First-principles data

CHGNet 0.3.0 (machine-learned potential) run on Ga2PN (P-4m2, no. 115) finished: energy of mixing from GaP and GaN in the F-43m structure = 215.3 meV/atom